First-principles data

* Cs2GeTe3 in C2/m: r²SCAN net spin moment 0.00 μB per atom
* MgMn4N5 in P1: r²SCAN (remark: the magnetic order is undecided) net spin moment 0.50 μB per atom
* Cs4Ca3As2S2 in Cccm: HSE06+D3 net spin moment 0.00 μB per atom
* GdAg7CdSn3Te4Se8 in P1: r²SCAN (remark: the magnetic order is undecided) net spin moment 0.29 μB per atom